{"formula": "model 2 of the amorphous SiO₂/amorphous InGaZnO₄ heterostructure", "case": "In atom (bonded to 5 O at 2.05 to 2.23 Å and 1 F at 2.20 Å; bonded to the added F; 2.6 Å into the amorphous InGaZnO4 from the interface) at an O vacancy with added F (charge +1; 3.5 Å into the amorphous InGaZnO4 from the interface) in a stack", "xc": "PBEsol ΔSCF on HSE06 geometries", "remark": "atoms' shifts narrowly missed their lab check; one small model of the interface", "In 3d BE shift (reference: mean peak position inside the amorphous InGaZnO₄, defect absent) [eV]": 0.65, "ΔE_init(In 3d) relative to the mean binding energy inside defect-free a-InGaZnO₄ [eV]": 0.57, "screening contribution to the In 3d binding-energy shift with respect to the average inside the a-InGaZnO₄ without the defect [eV]": 0.08}
{"formula": "indium gallium oxide (amorphous, 1 In per 1 Ga)", "case": "In atom (neighbours O at 2.06, 2.09, 2.17, 2.17 and 2.23 Å; nearest metal In at 3.09 Å; 2.61 Å from the defect) at an O vacancy (charge +2; the missing O was bonded to 3 In and 1 Ga; nearest metals In at 2.4 Å, In at 2.4 Å, Ga at 2.5 Å, In at 2.6 Å and Ga at 3.1 Å)", "xc": "LAK ΔSCF on r2SCAN geometries", "remark": "not checked against measurements; a learned potential made the glass; includes a lasting rearrangement of the glass; without the cell's charged background, about 0.2 eV higher per unit of positive charge", "XPS chemical shift ΔEb of the In 3d level relative to its mean in the defect-free film [eV]": 0.23}
{"formula": "all-amorphous HfO₂-on-InGa₃Zn₂O₈ stack", "case": "In atom (bonded to 4 O at 2.05 to 2.07 Å; 3.0 Å from the defect's centre; 5.4 Å into the amorphous InGa3Zn2O8 from the other interface) at an O vacancy with added 2 H (charge +4; 6.2 Å into the amorphous InGa3Zn2O8 from the interface) in a stack", "xc": "r2SCAN ΔSCF on HSE06 geometries", "remark": "atoms' shifts narrowly missed their lab check; one small model of the interface; includes a wider rearrangement of the stack; atoms move off their sites; the passivant doesn't stay bonded at the defect", "In 3d BE shift (reference: mean peak position inside the amorphous InGa₃Zn₂O₈, defect absent) [eV]": 0.99}
{"formula": "amorphous In-Ga-Zn oxide (In:Ga:Zn = 3:1:2)", "case": "In atom (neighbours O at 2.11, 2.13, 2.16, 2.22, 2.33 and 2.39 Å; nearest metal Ga at 2.90 Å; 3.64 Å from the defect) at an O vacancy (charge +2; the missing O was bonded to 1 In, 2 Ga and 1 Zn; nearest metals Zn at 2.2 Å, Ga at 2.3 Å, Ga at 2.4 Å, In at 2.5 Å and Zn at 3.4 Å)", "xc": "LAK ΔSCF on r2SCAN geometries", "remark": "not checked against measurements; a learned potential made the glass; without the cell's charged background, about 0.2 eV higher per unit of positive charge", "XPS chemical shift ΔEb of the In 3d level relative to its mean in the defect-free film [eV]": 0.17}
{"formula": "amorphous indium gallium zinc oxide with an atomic ratio of In:Ga:Zn = 3:1:1", "case": "In atom (neighbours O at 2.14, 2.17, 2.25, 2.25 and 2.28 Å; H at 1.84 Å; nearest metal Ga at 3.02 Å; 1.84 Å from the defect) at an O vacancy holding two H (charge +2; as one H on metal and a hydroxyl; the missing O was bonded to 4 In; nearest metals In at 2.1 Å, In at 2.5 Å, In at 2.6 Å, In at 3.1 Å and In at 3.7 Å)", "xc": "LAK ΔSCF on r2SCAN geometries", "remark": "not checked against measurements; a learned potential made the glass; without the cell's charged background, about 0.2 eV higher per unit of positive charge", "XPS chemical shift ΔEb of the In 3d level relative to its mean in the defect-free film [eV]": -0.04}
{"formula": "indium zinc oxide (amorphous, 2 In per 1 Zn)", "case": "In atom (neighbours O at 2.13, 2.14, 2.18, 2.23 and 2.24 Å; H at 1.95 Å; nearest metal Zn at 3.29 Å; 1.95 Å from the defect) at an O vacancy holding one H (charge -1; as H on metal; the missing O was bonded to 4 In; nearest metals In at 2.0 Å, In at 2.2 Å, In at 2.3 Å, In at 2.6 Å and Zn at 3.5 Å)", "xc": "LAK ΔSCF on r2SCAN geometries", "remark": "not checked against measurements; a learned potential made the glass; it may ionize in a larger cell; metals trap two of the electrons, and in HSE06 such forms are almost never as stable as charge +1; without the cell's charged background, about 0.2 eV higher per unit of positive charge", "XPS chemical shift ΔEb of the In 3d level relative to its mean in the defect-free film [eV]": -0.22}
{"formula": "In₂O₃ in the amorphous phase", "case": "In atom (neighbours O at 2.02, 2.05, 2.06 and 2.10 Å; nearest metal In at 3.20 Å; 2.22 Å from the defect) at an O vacancy (charge +2; the missing O was bonded to 3 In; nearest metals In at 2.2 Å, In at 2.4 Å, In at 2.6 Å, In at 3.0 Å and In at 3.4 Å)", "xc": "LAK ΔSCF on r2SCAN geometries", "remark": "not checked against measurements; a learned potential made the glass; without the cell's charged background, about 0.2 eV higher per unit of positive charge", "XPS chemical shift ΔEb of the In 3d level relative to its mean in the defect-free film [eV]": 0.58}
{"formula": "amorphous indium gallium zinc oxide with an atomic ratio of In:Ga:Zn = 5:1:6", "case": "In atom (neighbours O at 2.11, 2.11, 2.12, 2.18 and 2.18 Å; nearest metal Zn at 3.02 Å; 2.19 Å from the defect) at an O vacancy (charge +2; the missing O was bonded to 2 In and 2 Zn; nearest metals Zn at 2.1 Å, In at 2.2 Å, In at 2.3 Å, Zn at 2.4 Å and Zn at 3.2 Å)", "xc": "HSE06 ΔSCF on r2SCAN geometries", "remark": "not checked against measurements; a learned potential made the glass; without the cell's charged background, about 0.2 eV higher per unit of positive charge", "XPS chemical shift ΔEb of the In 3d level relative to its mean in the defect-free film [eV]": 0.11}